r2SCAN gives Au₂Pd₅Fe₂ (C2/m) an elastic constant (C46) of 5.5 GPa. r²SCAN+rVV10 gives Ni2FeTe3 (P21/m) an elastic constant (C46) of 4.5 GPa.